Simulation summary

At the LDA level, D0a NbNi3 ([010]–[100] shear strain: +2.25%) shows a density of states within about 0.2 eV of the Fermi level of 0.646 states/eV per atom.